Simulation summary

[HSE06] W on Ga's site with added H near the interface of amorphous SiO2 on amorphous InGaZnO4, 0.3 Å into the amorphous InGaZnO4 from interface 1 (remark: one site in one model; the passivant doesn't stay bonded at the defect; its depth differs with its charge): integrated spin density in charge state +3 = 1 μ_B, largest local magnetic moment by Hirshfeld analysis, on W, charge state +3 = 0.76 μ_B
[HSE06] H-decorated V_O near the interface of SiO2 on the polar faces of 4H-polytype SiC, 3.1 Å into a-SiO2 from interface 1, SiO2/4H-SiC(0001) (Si face) (remark: one site in one model): integrated spin density in charge state 0 = 1 μ_B, shortest bond length of the H atom, to Si, charge state 0 = 1.455 Å, Q(H) from IAO analysis, charge state 0 = -0.17 e, largest local magnetic moment by Hirshfeld analysis, on Si, charge state 0 = 0.65 μ_B
[HSE06] B on Si's site with added H near the SiO2/Si(001) interface, model 3, z = 1.8 Å into Si, with z = 0 at interface 1 (remark: one site in one model; the passivant doesn't stay bonded at the defect; its depth differs with its charge): integrated spin density in charge state -1 = 1 μ_B, largest local magnetic moment by Hirshfeld analysis, on B, charge state -1 = 0.41 μ_B
[HSE06] Si on Hf's site near the interface of monoclinic HfO2(001) on amorphous SiO2, in monoclinic HfO2, 1.3 Å from interface 1, at a 7-O coordinated site (remark: one site in one model): integrated spin density in charge state +1 = 1 μ_B, shortest bond length of the Si atom, to O, charge state +1 = 1.681 Å, Q(Si) from IAO analysis, charge state +1 = 1.69 e, largest local magnetic moment by Hirshfeld analysis, on O, charge state +1 = 0.49 μ_B